According to PBE0, Ge2Si in P3m1 (+2% uniaxial strain along [11-20]) has a calculated minimum direct energy gap of 1.267 eV.
At the HSE06 level, Mg2AsBr in P3m1 shows a calculated minimum direct energy gap of 0.280 eV.
At the GW (G₀W₀@PBEsol) level, HfTiMg2O6 in R3 shows a calculated minimum direct energy gap of 6.112 eV.
According to PW91, a sheet of W2Se3S has a calculated minimum direct energy gap of 1.590 eV.